InGaZnO₄ quenched into the amorphous state at 270 K ps⁻¹, O atom (bonded to 1 In, 1 Ga and 2 Zn; 3.35 Å from the defect) at an O vacancy (charge 0; the missing O was bonded to 1 In, 2 Ga and 1 Zn; nearest metals Ga at 1.5 Å, Zn at 1.7 Å, Ga at 2.4 Å, In at 2.5 Å and In at 3.5 Å) by HSE06 on r²SCAN geometries (remark: such values missed their lab check; a learned potential made the glass) -> ¹⁷O C_Q 2.91 MHz